- Cd3Zr (Pm-3m): r2SCAN calculated band gap 0.00 eV
- MgRhCo2C (P4/mmm), neutral Mg-on-Rh antisite, 30-atom cell, from the pure elements: HSE06 (remark: doubtful: it includes the strain energy of another functional's geometry) defect formation energy 1.65 eV
- Ge4Pd3RhY2 (C222), indium dopant on a palladium site (In_Pd) (4-fold site), 1 out of 9: HSE06 substitution energy 1.85 eV
- MgSnSr2 (Fm-3m): r2SCAN volume 33.6 Å³ per atom
- Zr6MoAg (C2/m): PBEsol (remark: doubtful: it relaxed to a cell whose proportions differ from the given one's by over 8%; without LO-TO splitting) top optical phonon 189 cm⁻¹
- wolframite InO4Ta, yttrium dopant on an indium site (Y_In), 1 out of 4: PET-OMat-S (machine-learned potential) substitution energy -5.36 eV
- Hf5TiNbN7 (R3m): PET-MAD-S 1.6 (machine-learned potential) energy of formation -1.81 eV per atom
- CsKMg2Sb2 (P4mm): PBEsol bulk modulus 19 GPa
- InTi2 (I4/mmm), zinc dopant on an indium site (Zn_In), 1 out of 9: HSEsol density of states within about 0.4 eV of the Fermi level 0.568 states/eV per atom
- Ni4W (C2/m): PBEsol longitudinal speed of sound in a polycrystal 5.088 km/s, transverse speed of sound in a polycrystal 2.197 km/s, elastic Debye temperature 325.0 K
- S2Se4Sn2Ta (C2/m), two-dimensional crystal, layer number N = 1: HSE06+D3(BJ) work function 5.49 eV
- (010) Cl2F4Rb2W surface (C2/m), film thickness 9.2 Å: HSE06 (remark: doubtful: this k-mesh is coarse for a metal) ionization potential 3.48 eV
- Ta4NbW11 (P-4m2): optPBE-vdW (remark: doubtful: it includes the strain energy of another functional's geometry) energy of formation -0.08 eV per atom
- Se4SnTi (C2/m), two-dimensional crystal, 4-layer-thick film: rVV10 cleavage energy 0.43 J/m²
- (11-20) AuIn2NiPd surface (P3m1), film thickness 8.8 Å: HSE06 (remark: doubtful: it includes the strain energy of another functional's geometry) surface energy 0.91 J/m²
- BrI5In2K2 (P1): r2SCAN mean electron mass 0.39 electron masses